Q: What does DFT-LDA give for ordered Ga0.2Al0.8P0.4As0.6 (I-4m2) (+1.5% uniaxial strain along [110], other dimensions held)?
A: The energy difference ΔE with respect to the unstrained lattice is 1.815 meV per atom and the longitudinal stress in uniaxial tension (+) or compression (−) is 1.810 GPa.

Q: What does DFT-LDA give for AlBNP (Pmm2) (-3% biaxial strain in the (010) plane) (remark: doubtful)?
A: The energy difference ΔE with respect to the unstrained lattice is 11.30 meV per atom.

Task: estimate the PET-MAD-S 1.6 (machine-learned potential) result for ordered Cd0.4Zn0.6O (Cm) (+2.4% uniaxial strain along [100], other dimensions held).
Answer: energy difference ΔE with respect to the unstrained lattice 4.846 meV per atom and longitudinal stress in uniaxial tension (+) or compression (−) 4.812 GPa

Task: estimate the GGA-PBEsol result for cassiterite (SnO2) (+2.4% shear strain between [001] and [110]).
Answer: energy difference ΔE with respect to the unstrained lattice 1.960 meV per atom and shear component of the stress tensor 2.149 GPa

Task: estimate the PET-MAD-S 1.6 (machine-learned potential) result for CuF3 (P6322) (-3% biaxial strain in the (10-10) plane).
Answer: energy difference ΔE with respect to the unstrained lattice 8.813 meV per atom and half-trace of the in-plane stress tensor (compression negative) -4.443 GPa

Task: estimate the PET-MAD-S 1.6+D3(BJ) (machine-learned potential) result for CuBS2 (I-42d) (+4.5% uniaxial strain along [001], other dimensions held).
Answer: energy difference ΔE with respect to the unstrained lattice 14.61 meV per atom and longitudinal stress in uniaxial tension (+) or compression (−) 7.199 GPa

Task: estimate the r²SCAN result for hexagonal diamond Si (P63/mmc) (-1.5% biaxial strain in the (10-10) plane).
Answer: energy difference ΔE with respect to the unstrained lattice 6.653 meV per atom and half-trace of the in-plane stress tensor (compression negative) -3.610 GPa

Task: estimate the r2SCAN-L result for CdSn2Se2Te (P3m1) (+3% biaxial strain in the (0001) plane, other dimensions held).
Answer: energy difference ΔE with respect to the unstrained lattice 12.65 meV per atom and half-trace of the in-plane stress tensor (compression negative) 2.405 GPa

Q: What does r²SCAN give for FrLuSe2 (R-3m) (+1.6% biaxial strain in the (10-10) plane, other dimensions held)?
A: The energy difference ΔE with respect to the unstrained lattice is 4.922 meV per atom and the half-trace of the in-plane stress tensor (compression negative) is 1.475 GPa.

Q: What does r²SCAN give for ordered K0.5Rb1.5PdH2 (Amm2) (-2.4% uniaxial strain along [010], other dimensions held)?
A: The energy difference ΔE with respect to the unstrained lattice is 1.651 meV per atom and the longitudinal stress in uniaxial tension (+) or compression (−) is -0.998 GPa.

Task: estimate the SevenNet-0 (machine-learned potential) result for NiCuSn4 (P4/mmm) (+3.6% shear strain between [110] and [001]).
Answer: energy difference ΔE with respect to the unstrained lattice 0.915 meV per atom and shear component of the stress tensor 0.390 GPa

Task: estimate the PET-OMAD-S (machine-learned potential) result for ordered GaAs0.25P0.25Sb0.5 (I-4) (+1.5% uniaxial strain along [100], other dimensions held).
Answer: energy difference ΔE with respect to the unstrained lattice 1.553 meV per atom and longitudinal stress in uniaxial tension (+) or compression (−) 1.342 GPa

Q: What does PET-OMat-S+D3(BJ) (machine-learned potential) give for ScIn2N3 (P-3m1) (-0.5% biaxial strain in the (0001) plane)?
A: The energy difference ΔE with respect to the unstrained lattice is 0.771 meV per atom and the half-trace of the in-plane stress tensor (compression negative) is -2.036 GPa.

Task: estimate the Stillinger-Weber (force field) result for CdHg2ZnTeS3 (Amm2) (+2.25% shear strain between [010] and [001]).
Answer: energy difference ΔE with respect to the unstrained lattice 1.337 meV per atom and shear component of the stress tensor 0.738 GPa

Q: What does rev-vdW-DF2 give for 2H-WS2 (+1.12% shear strain between [11-20] and [0001])?
A: The energy difference ΔE with respect to the unstrained lattice is 0.116 meV per atom and the shear component of the stress tensor is 0.183 GPa.

Task: estimate the GGA-PBEsol result for KBe2BO3F2 (R32) (-2.25% biaxial strain in the (10-10) plane, other dimensions held).
Answer: energy difference ΔE with respect to the unstrained lattice 5.634 meV per atom and half-trace of the in-plane stress tensor (compression negative) -3.508 GPa